Simulation summary

- a-SiO₂ with an OH site density of 4.1 sites/nm², reaction O-H* + SiHCl3 → O-SiCl3* + H2, supercell area 1.45 nm², p_gas = 10 Pa: transition-state theory on optB88-vdW//r2SCAN+rVV10 (remark: r2SCAN+rVV10 missed its lab check on sticking probabilities; one patch of a glass that a learned potential made; the slab has a lower form; with estimated vibrations) log10 of the net rate per site in s⁻¹, ignoring competing reactions (150 °C) -8.8, log10 of the net rate per site in s⁻¹, ignoring competing reactions (250 °C) -7.5, log10 of the net rate per site in s⁻¹, ignoring competing reactions (350 °C) -6.5, log10 of the net rate per site in s⁻¹, ignoring competing reactions (450 °C) -5.8